First-principles data

Within rev-vdW-DF2, 3R-tungsten(IV) sulfide is found to have a calculated band gap of 0.98 eV. Experiment gives WS2 (R3m) an optical gap of 2.07 eV (3R).
Within r2SCAN meta-GGA, Fe12Co3Ni [Pm-3m] is found to have a ΔHf of -0.11 eV atom⁻¹.
the Ge2Si (110) surface [Cmc2_1, No. 36] (H-passivated thin film, t = 11.8 Å) was studied in DFT-LDA, where its conduction band minimum below the vacuum level equals 3.47 eV.
Within DFT (PBEsol), Ti12Al2SnPb [P3m1, No. 156] is found to have a ΔHf of -0.25 eV atom⁻¹.
the NbW4Mo2 (010) surface [Fmm2, No. 42] (slab thickness = 8.9 Å) was studied in HISS, where its DOS within ~0.2 eV of EF equals 0.551 states/eV per atom.
Within r2SCAN meta-GGA, Mn3WFe2B4 [Amm2, No. 38] is found to have a calculated band gap of 0.00 eV.
Within r2SCAN+SOC, the Ir2ZnGa (110) surface [P4/mmm, No. 123] (slab thickness = 10.6 Å) (remark: doubtful) is found to have a DOS within ~0.2 eV of EF of 0.533 states/eV per atom.
Within DFT (PBEsol), neutral v_O in NiTeO2 [R-3m, No. 166] (32-atom supercell, elemental reference states) (remark: doubtful: two programs disagree under PBEsol) is found to have an energy of formation of 0.90 eV.